NH<sub>3</sub> + I → NH<sub>2</sub> + HI reaction with all species adsorbed on Si/Ti-terminated Ti<sub>5</sub>Si<sub>3</sub>(0001); optB88-vdW//rev-vdW-DF2 (remark: not checked against measurements; the program warned about an electronic state); energy of reaction with all species adsorbed separately 1.81 eV
rhombohedral LaAlO3 (R-3c), N on O's site, net spin 1 μB at charge 0 and 0 μB at charge -1; HSE06 hybrid DFT (remark: from an extrapolated curve; such barriers missed their lab check, and real ones can be far lower); hole capture barrier E<sub>b</sub> (classical, CCD, initial charge state q = -1) 0.25 eV
Rh atom dissolved interstitially in amorphous As<sub>2</sub>Se<sub>3</sub>, charge +1, mean over cells; PBEsol on r2SCAN geometries (remark: the same calculation in r2SCAN missed its lab check; a learned potential made the glass; the guest binds to a flaw of the glass in some cells; a lower path may be missing); migration barrier over 10 Å from the lowest-energy site 1.52 eV
amorphous In-Zn oxide (In:Zn = 2:1), O atom (bonded to 2 In and 2 Zn; 3.48 Å from the defect) at interstitial H (charge +1; as a hydroxyl; nearest metals Zn at 2.5 Å, In at 2.6 Å, In at 2.7 Å, In at 3.1 Å and Zn at 3.1 Å); r2SCAN meta-GGA (remark: such values missed their lab check; a learned potential made the glass; includes a lasting rearrangement of the glass); electric quadrupole coupling constant C_Q of the O-17 nucleus 2.61 MHz; electric field gradient asymmetry parameter 0.50
gaseous InCl(OH)2, name: chlorodihydroxoindium; binary-encounter-Bethe (BEB) theory on G0W0 levels//ωB97X-D3(BJ) (remark: not checked against measurements); total electron-impact ionization cross section Q<sub>ion</sub>(12 eV) 0.0613 Å²; total electron-impact ionization cross section Q<sub>ion</sub>(15 eV) 1.30 Å²; total electron-impact ionization cross section Q<sub>ion</sub>(20 eV) 3.62 Å²; total electron-impact ionization cross section Q<sub>ion</sub>(30 eV) 6.91 Å²; total electron-impact ionization cross section Q<sub>ion</sub>(50 eV) 10.2 Å²; total electron-impact ionization cross section Q<sub>ion</sub>(70 eV) 11.1 Å²
atomic N adsorbed on α-quartz SiO2(10-10) with 7.6 vicinal silanols per nm², coverage 0.76 per nm², reacted: NH (with H from the surface, on O); ωB97M-V//r2SCAN+rVV10 (remark: the same calculation in r2SCAN+rVV10 missed its lab check; other products may be lower); E<sub>ads</sub> for reactive adsorption from the gas phase (negative if exothermic) -1.45 eV
In-Ga-Zn oxide (amorphous, 2:3:1 metal atomic ratio), Ga atom (bonded to 4 O; 2.46 Å from the defect) at interstitial H (charge +1; as a hydroxyl; nearest metals Ga at 2.5 Å, In at 2.7 Å, In at 2.9 Å, Zn at 3.1 Å and Ga at 3.1 Å); r2SCAN meta-GGA (remark: not checked against measurements; a learned potential made the glass; without the cell's charged background, about 0.2 eV higher per unit of positive charge; with the core hole its sign may differ); Ga 1s binding energy shift in the initial-state approximation, relative to the Ga mean in the pristine film -0.31 eV; initial-state contribution to the Ga 1s binding energy shift, referenced to the same atom with no defect present 0.20 eV
the gas-phase protolysis Pt(CH2CHCH2)2 + CH3C(O)OH → Pt(CH2CHCH2)(CH3C(O)O) + CH3CHCH2; PW6B95-D3(BJ)//ωB97X-D3(BJ) (remark: the same calculation in ωB97M-V missed its lab check on activation energies; part of the path wasn't followed, so the barrier may be higher); activation enthalpy ΔH‡ at 298 K for the singlet pathway from isolated reactants 56.6 kJ mol⁻¹